First-principles data

According to r2SCAN, interstitial O near the interface of monoclinic ZrO2(001) on amorphous SiO2 (2.4 Å into the monoclinic ZrO2 from interface 1, bonded to 1 O at charge +2, bonded to 1 Si + 1 Zr at charge -2) (remark: one site in one model; shallow levels aren't counted; includes a wider rearrangement of the stack; the defect moves or rebonds away from this site; its depth differs with its charge) has a stable charge q for EF at the VBM of monoclinic ZrO2 of 2 e and a stable charge state for a Fermi level at the conduction band bottom of monoclinic ZrO2 of -2 e.